{"compound": "BaSe2", "space_group": "C2/c", "system": "point defect Br_{Se}", "method": "HSE06", "ε(+1/-1) − E_v [eV]": 0.78, "E_c − ε(+1/-1) [eV]": 0.86}
{"compound": "ZnLaSbO", "space_group": "P4/nmm", "system": "point defect Sb_{O}", "method": "r2SCAN with HSE06 band edges", "ε(+1/-1) − E_v [eV]": 0.33, "E_c − ε(+1/-1) [eV]": 0.25}
{"compound": "Hf3SnO8", "space_group": "P2", "system": "O vacancy, site 2e at 0.23 0.92 0.33", "method": "r2SCAN with HSE06 band edges", "remark": "further charges may be stable", "ε(+2/0) − E_v [eV]": 2.77, "E_c − ε(+2/0) [eV]": 2.73}
{"compound": "FeSbSe", "space_group": "P21/c", "system": "Se vacancy", "method": "r2SCAN with HSE06 band edges", "ε(+1/0) − E_v [eV]": 0.67, "E_c − ε(+1/0) [eV]": 0.49}